compound  space group  case  theory  result
LiCdInSe3  Cm  P substituting for Se (next to 1 Cd, 2 In and 1 Li), 1 in 18  DFT-PBEsol  substitution energy E_sub 2.08 eV
Fe2Pt5Ni3  P4/mmm, tetragonal  (110) facet, thickness t = 7.6 Å  DFT-r2SCAN  average nearest-neighbour interatomic distance 2.581 angstrom; distance between the top and bottom atomic planes of the slab 5.958 angstrom; shortest interatomic distance 2.548 angstrom